Computed values

Q: What does DFT-r2SCAN give for Li7BaZn in P4/mmm?
A: The theoretical density is 1.86 g/cm³, the energy above the convex hull of competing phases is 62 meV per atom, the cohesive energy of the solid is 1.60 eV atom⁻¹ and the N(E$_{F}$) is 0.56 per eV per atom.

Task: estimate the DFT-HSE06 result for NaLi2AuS2 in Ibam.
Answer: formation energy from the elements -1.09 eV atom⁻¹

Task: estimate the DFT-r2SCAN result for Hf$_{2}$NbN$_{3}$ in P$\bar{3}$m1, no. 164.
Answer: V/N 11.3 Å³ per atom

Task: estimate the DFT-r2SCAN result for PdAs$_{2}$ in Pnnm, no. 58.
Answer: theoretical density 7.53 g/cm³, energy above the convex hull of competing phases 23 meV per atom, cohesive energy of the solid 3.60 eV atom⁻¹ and N(E$_{F}$) 0.26 per eV per atom
Measurements on PdAs2 (Pa-3) find a density of 7.9 g/cm³.

Task: estimate the r2SCAN+rVV10 result for RbCaBr$_{3}$ in Pnma, no. 62.
Answer: theoretical density 3.55 g/cm³, energy above the convex hull of competing phases 6 meV per atom and cohesive energy of the solid 3.71 eV atom⁻¹

Task: estimate the DFT-r2SCAN result for olivine-type Mg$_{2}$SiS$_{4}$ in Pnma, no. 62.
Answer: ion-clamped dielectric constant 4.62, lowest zone-center optical phonon frequency 70 cm-1, highest Γ-point phonon frequency including LO–TO splitting 594 cm-1 and average polar-mode frequency ⟨ω⟩ 236 cm-1

Q: What does DFT-r2SCAN give for SrMg$_{2}$Cd in Cmcm, no. 63?
A: The width of the photon-energy interval showing hyperbolic behaviour is 0.00 eV, the metric chroma (C*) is 3, the L* is 87, the a* (CIE 1976 L*a*b*) is -2, the b* is -2 and the minimum plasma frequency over polarization directions is 3.56 eV.

Q: What does DFT-r2SCAN give for TaO(PO4) in Ama2?
A: The formation energy from the elements is -2.77 eV atom⁻¹.

Task: estimate the r2SCAN+rVV10 result for KNa$_{2}$Bi$_{3}$ in Pmmm, no. 47.
Answer: formation energy from the elements -0.39 eV atom⁻¹

Task: estimate the r2SCAN+rVV10 result for Na3AgBr4 in Pm-3m.
Answer: lowest optical phonon frequency 38 cm-1, highest Γ-point phonon frequency including LO–TO splitting 205 cm-1 and frequency of Ag vibrating in phase with its periodic images 55 cm-1

Q: What does DFT-r2SCAN give for scheelite-type LiScF$_{4}$?
A: The theoretical density is 3.42 g/cm³, the energy above the convex hull of competing phases is -9 meV per atom and the cohesive energy of the solid is 5.42 eV atom⁻¹.

Task: estimate the DFT-PBEsol result for SrCu$_{2}$ in P6/mmm, no. 191.
Answer: ω$_{log}$ 11.9 meV and twice the first moment of the Eliashberg function α²F(ω) 36 meV²

Task: estimate the r2SCAN+rVV10 result for BaPbI in P4/nmm, no. 129.
Answer: formation energy from the elements -1.28 eV atom⁻¹

Task: estimate the r2SCAN, static, by perturbation theory result for TlMoO$_{3}$(IO$_{3}$) in Pna2$_{1}$, no. 33.
Answer: static powder SHG coefficient 6.67 pm/V and zero-frequency NLO coefficient d for co-polarized fields, maximized over direction 10.67 pm/V

Task: estimate the DFT-r2SCAN result for Li3Ce3BeB2 in P-62m.
Answer: theoretical density 5.02 g/cm³, energy above the convex hull of competing phases 344 meV per atom, cohesive energy of the solid 3.51 eV atom⁻¹ and N(E$_{F}$) 0.89 per eV per atom

Task: estimate the r2SCAN+rVV10 result for SnPBr in P3m1, no. 156.
Answer: V/N 29.8 Å³ per atom